According to HSE06, tetragonal gallium niobate in #82 has a computed energy gap of 6.57 eV.
According to r2SCAN, hexagonal ordered Y2In0.5Al0.5 in #187 has a computed energy gap of 0.00 eV.
According to B1WC, monoclinic Sr2Sc2O5 in #12 (at 2.5 GPa) has a computed energy gap of 4.72 eV.
According to HSE06, tetragonal ordered AlP0.75Sb0.25 in #121 has a computed energy gap of 1.75 eV.
At the B1WC level, trigonal Cd3Zn3S5Se in #156 (on the lattice of Mg3Zn3S5Se) shows a computed energy gap of 2.36 eV.
At the PBEsol level, monoclinic Li4Sr3Sn2N6 in #12 shows a computed energy gap of 1.40 eV.
According to PBEsol, tetragonal MoPt3 in #123 has a computed energy gap of 0.00 eV.
According to SCAN0, orthorhombic Ge2N2O in #44 (+0.8% biaxial strain in the (001) plane) has a computed energy gap of 5.01 eV.
At the HSE06+D3(BJ) level, trigonal ZrSeTe in #164 shows a computed energy gap of 0.00 eV.
At the optB88-vdW level, tetragonal KAg2SbSe4 in #121 (+1% biaxial strain in the (100) plane, other dimensions held) shows a computed energy gap of 0.00 eV.
At the evGW0@r2SCAN level, orthorhombic RbSr2TaO5 in #71 (on the lattice of RbBa2TaO5) shows a computed energy gap of 4.88 eV.
At the DD-RSH-CAM level, thortveitite (scandium disilicate) in #12 (-3% biaxial strain in the (100) plane) shows a computed energy gap of 8.68 eV.